Calculated properties

At the HSE06 + SOC level, a Ge/HgZnS (Hg content 31.25%) heterostructure (substrate: GaAs(110)) shows a hole barrier from the first layer into the second of 1.618 eV, a calculated first layer's gap of 0.711 eV and a calculated second layer's gap of 1.910 eV.
According to HSE06 with r2SCAN's spin-orbit shift, Mo0.75W0.25S2/WSSe bilayer has a calculated lower sheet's gap of 1.904 eV and a calculated upper sheet's gap of 2.064 eV.
According to r2SCAN+rVV10, P-4m2 AlGaAs2(100) [zincblende (110)] on F-43m CdS(110) (remark: not checked against measurements) has a valence offset (film less substrate) of 1.09 eV and a conduction offset (film less substrate) of 0.95 eV.
At the r2SCAN+rVV10 level, cubic Co2FeSi(111)/SiO2(001) [I-42d] shows a shortest distance across of 1.92 Å and an interface dipole of -3.53 eV.
According to a dielectric-dependent hybrid + SOC, an YGa0.25Lu0.75O3/KTa0.5Nb0.5O3 heterostructure (substrate: SrTiO3(001)) has a hole barrier from the first layer into the second of 0.439 eV, a calculated first layer's gap of 5.991 eV and a calculated second layer's gap of 3.378 eV.
At the r2SCAN+rVV10 level, a film of Cr(110) on ZnTiO3(0001) (remark: this method failed a lab check: a work of adhesion's change between two substrates) shows a work of separation of 1.47 J/m², a work of adhesion (at most twice the metal's surface energy) of 1.47 J/m² and a contact angle of 122 degrees.
According to HSE06 + SOC, an InGaAs (In content 12.5%)/InGaP (In content 37.5%) heterostructure (substrate: AlAs0.5625P0.4375(001)) has an electron barrier from the first layer into the second of 0.355 eV, a hole barrier from the first layer into the second of 0.577 eV, a calculated first layer's gap of 1.144 eV and a calculated second layer's gap of 2.077 eV.
According to r2SCAN+rVV10, single-layer TiS3 supported on Ag(100) has a unrelaxed work of separation of 0.785 J/m², a spacing of 2.591 Å, a work function of the contact of 4.294 eV and a change of vacuum level on adding the sheet of 0.631 eV.
At the a dielectric-dependent hybrid + SOC level, a NaNbO3/LaScO3 heterostructure (substrate: KNbO3(001)) shows a hole barrier from the first layer into the second of 0.027 eV, a calculated first layer's gap of 3.134 eV and a calculated second layer's gap of 6.197 eV.
According to r2SCAN with HSE06 band edges, an In3Co gate on a-ZrO2 (remark: a learned potential made the glass; doubtful) has a hole barrier of 3.925 eV.
According to r2SCAN+rVV10 with HSE06 band edges, trigonal HfS2(0001)/tetragonal Si3Ge(112) [diamond structure (110)] has a valence offset (film less substrate) of -0.80 eV and a conduction offset (film less substrate) of 0.22 eV.
At the r2SCAN level, Si(001) contacted by TiSi2, with La segregated at the interface shows an interface energy of 1.23 J/m².
According to r2SCAN with HSE06 band edges, HfGa3 on ZnO(0001) (remark: this method failed its lab check) has an electron barrier of -1.23 eV and a hole barrier of 3.73 eV.
At the r2SCAN+rVV10 level, TiSi2(111) [Fddd]/orthorhombic Li2PdO2(001) (remark: this method failed a lab check: work of separation) shows a work of separation of 0.98 J/m².
At the r2SCAN level, a crystalline W3TaN4 gate on a-HfO2, with 7 interfacial O atoms per nm² (remark: a learned potential made the glass) shows a work function of the parted electrode of 6.411 eV.
At the r2SCAN+rVV10 with HSE06 band edges level, tetragonal SnO(001) covered by rhombohedral Bi(0001) (remark: this method failed a lab check: a barrier's change between two metals on one substrate) shows an electron barrier of -0.13 eV and a hole barrier of 0.38 eV.